DFT results

Compound & Space group & System & Functional & Orientationally averaged κph at T = 300 K from the BTE with MLIP force constants [W/(m K)] & κL along the highest-κL direction (BTE, MLIP, 300 K) [W/(m K)] & LTC in the most thermally resistive direction at 300 K from the phonon Boltzmann equation with MLIP force constants [W/(m K)] & max/min LTC anisotropy at 300 K (MLIP-BTE) & Mean lattice contribution to the thermal conductivity at 300 K with all elements monoisotopic (Boltzmann equation, machine-learnt potential) [W/(m K)] & MLIP-predicted mean relative line width of the phonon modes at 300 K from the Peierls-Boltzmann equation [%] & expt. \\
\hline
Hf2N2Se & P-3m1 & temperature: 300 & Boltzmann equation in PET-MAD, on a structure that the potential relaxed and DFT didn't & 9.21 & 11.38 & 4.85 & 2.34 & 9.66 & 1.0 & - \\
Cs2LiAuO2 & #69 & temperature: 300 & Boltzmann equation in PET-MAD, on a structure that the potential relaxed and DFT didn't & 0.97 & 1.31 & 0.50 & 2.64 & 0.97 & 4.7 & - \\
Tl2Cu2TiSe4 & P42/mcm & temperature: 300 & Boltzmann equation in PET-MAD, on a structure that the potential relaxed and DFT didn't & 0.44 & 0.57 & 0.20 & 2.89 & 0.45 & 6.8 & - \\
scheelite-type BaWO4 & - & temperature: 300 & Boltzmann equation in PET-MAD, on a structure that the potential relaxed and DFT didn't & 2.43 & 2.66 & 1.97 & 1.35 & 2.44 & 2.7 & thermal conductivity = 3 W/(m K) (single crystal, 298 K) \\
Hg2CdS2Br2 & #24 & temperature: 300 & Boltzmann equation in PET-MAD, on a structure that the potential relaxed and DFT didn't & 0.40 & 0.50 & 0.34 & 1.47 & 0.40 & 4.8 & - \\
La2Lu2OsBr4 & #15 & temperature: 300 & Boltzmann equation in PET-OMat, on a structure that the potential relaxed and DFT didn't & 0.46 & 0.82 & 0.28 & 2.94 & 0.46 & 5.2 & - \\
Be2TiO4 & #43 & temperature: 300 & Boltzmann equation in PET-MAD, on a structure that the potential relaxed and DFT didn't & 15.37 & 16.49 & 13.94 & 1.18 & 15.50 & 1.0 & - \\
K2CdO2 & #60 & temperature: 300 & Boltzmann equation in PET-MAD, on a structure that the potential relaxed and DFT didn't & 1.80 & 2.39 & 1.19 & 2.00 & 1.81 & 5.2 & - \\
ZnCo2O4 & #10 & temperature: 300 & Boltzmann equation in PET-MAD, on a structure that the potential relaxed and DFT didn't & 12.36 & 17.72 & 5.20 & 3.41 & 12.49 & 1.7 & - \\
SrAg2GeSe4 & #23 & temperature: 300 & Boltzmann equation in PET-MAD, on a structure that the potential relaxed and DFT didn't & 0.61 & 0.82 & 0.47 & 1.75 & 0.62 & 6.0 & - \\
AgLaSe2 & #113 & temperature: 300 & Boltzmann equation in PET-MAD, on a structure that the potential relaxed and DFT didn't & 0.99 & 1.05 & 0.96 & 1.10 & 0.99 & 5.5 & - \\
chalcopyrite MgGeP2 & - & temperature: 300 & Boltzmann equation in PET-OMAD (on a structure that the potential relaxed and DFT didn't) & 14.10 & 14.70 & 13.8 & 1.07 & 14.60 & 1.0 & - \\